CuIn31Sn16Se16 (space group P2) | r2SCAN+rVV10 | magnetic moment per atom: 0.0 μB/atom
Li2Cd2O3 (space group R-3m) | DFT (r2SCAN) | magnetic moment per atom: 0.0 μB/atom
PbVTeO6 (space group P-31c) | r2SCAN+U | magnetic moment per atom: 0.0 μB/atom
BiTa3O9 (space group Pnma) | DFT (r2SCAN) | magnetic moment per atom: 0.0 μB/atom
HgZn2Te3 (space group Cmc21) | r2SCAN+rVV10 | magnetic moment per atom: 0.0 μB/atom
Cs2HfO3 (space group Cmcm) | hybrid DFT (HSE06) | magnetic moment per atom: 0.0 μB/atom
Ni8GaAs2 (space group Immm) | r2SCAN+rVV10 | magnetic moment per atom: 0.0 μB/atom
HfGeTe (space group P4/nmm) | DFT (r2SCAN) | magnetic moment per atom: 0.0 μB/atom
Ag2MgSiS4 (space group Pc) | hybrid DFT (HSE06) | magnetic moment per atom: 0.0 μB/atom
ZrTa63N64 (space group Fm-3m) | DFT (r2SCAN) | magnetic moment per atom: 0.0 μB/atom
Mg16Co15PdGe16 (space group I-42m) | DFT (r2SCAN) (remark: the magnetic order is undecided) | magnetic moment per atom: 0.0 μB/atom
La4S2I3 (space group P-3m1) | r2SCAN+rVV10 | magnetic moment per atom: 0.0 μB/atom
ZrW2O8 (zirconium tungstate) (space group P-3m1) | optB86b-vdW | magnetic moment per atom: 0.0 μB/atom
NaBiTe2 (space group R-3m) | HSE06+D3 | magnetic moment per atom: 0.0 μB/atom
Ho2V2O7 (space group Fd-3m) | r2SCAN+rVV10 (remark: 4f moments left out) | magnetic moment per atom: 0.2 μB/atom
K2Cd3SnP4 (space group Cm) | hybrid DFT (HSE06) | magnetic moment per atom: 0.0 μB/atom
Sr3CaHf4O12 (space group P4/mmm) | hybrid DFT (HSE06) | magnetic moment per atom: 0.0 μB/atom
ordered Zr0.2Ti0.8Be (space group P4/mmm) | DFT (r2SCAN) | magnetic moment per atom: 0.0 μB/atom
ScInIrO6 (space group P321) | DFT (r2SCAN) | magnetic moment per atom: 0.0 μB/atom
LaGaSn (space group Cmcm) | r2SCAN+rVV10 | magnetic moment per atom: 0.0 μB/atom
CdBeS2 (space group Pna21) | hybrid DFT (HSE06) | magnetic moment per atom: 0.0 μB/atom
tilasite (CaMg(AsO4)F) | DFT (r2SCAN) | magnetic moment per atom: 0.0 μB/atom
Th2CH2 (space group P-3m1) | DFT (r2SCAN) | magnetic moment per atom: 0.0 μB/atom
Lu3Th (space group P63/mmc) | DFT (r2SCAN) (remark: the magnetic order is undecided) | magnetic moment per atom: 0.2 μB/atom